{"formula": "gaseous NiCl2(OMe2)⁺", "case": "doublet, cation of: dichloro(dimethyl ether)nickel", "xc": "ωB97X-D3(BJ)", "remark": "a ground state's spin is unsure", "Hirshfeld spin population on the dimethyl ether ligand": 0.08}